Simulation summary

In₀.₂₅Al₀.₁₈₇₅Ga₀.₅₆₂₅As/Al₀.₂₅Ga₀.₇₅As₀.₇₅Sb₀.₂₅ interface, (001) orientation, at the in-plane lattice constant of GaAs
functional: HSE06 + SOC
conduction band step from In₀.₂₅Al₀.₁₈₇₅Ga₀.₅₆₂₅As to Al₀.₂₅Ga₀.₇₅As₀.₇₅Sb₀.₂₅: 0.279 eV
valence band step from Al₀.₂₅Ga₀.₇₅As₀.₇₅Sb₀.₂₅ to In₀.₂₅Al₀.₁₈₇₅Ga₀.₅₆₂₅As: -0.277 eV
calculated band gap of In₀.₂₅Al₀.₁₈₇₅Ga₀.₅₆₂₅As: 1.26 eV
calculated band gap of Al₀.₂₅Ga₀.₇₅As₀.₇₅Sb₀.₂₅: 1.27 eV

tetragonal CaO₂ (001) on a cubic CdTe (100) substrate
functional: r²SCAN+rVV10
work of separation: 0.383 J/m²
shortest interfacial contact distance: 2.44 angstrom
dipole-induced potential shift at the interface: -0.518 eV

tetragonal TiAl (110) on a hexagonal WC (101̄0) substrate
functional: r²SCAN+rVV10
work of separation: 4.81 J/m²
shortest interfacial contact distance: 2.17 angstrom
CPD: -1.36 eV

Cmm2 V2MoO8(010) on P63/mmc MoTe2(0001)
functional: r²SCAN+rVV10
work of separation: 0.351 J/m²
shortest interfacial contact distance: 3.20 angstrom
dipole-induced potential shift at the interface: 1.38 eV

Pt3Cd on amorphous HfSiO4
functional: r²SCAN with HSE06 band edges
remark: a learned potential made the glass; doubtful
ΦBp: 4.05 eV

tetragonal MgF₂ (100) on a tetragonal LaOF (001) substrate
functional: r²SCAN+rVV10
work of separation: 1.34 J/m²
shortest interfacial contact distance: 1.91 angstrom
dipole-induced potential shift at the interface: 0.951 eV

Rh(111) on Ga2O3(0001) (corundum structure)
functional: r²SCAN+rVV10 with HSE06 band edges
ΦBn: 1.87 eV

cubic ScPtSb (100) on a tetragonal BaTiO₃ (100) substrate
functional: r²SCAN+rVV10
work of separation: 1.44 J/m²
shortest interfacial contact distance: 2.05 angstrom
dipole-induced potential shift at the interface: 0.0322 eV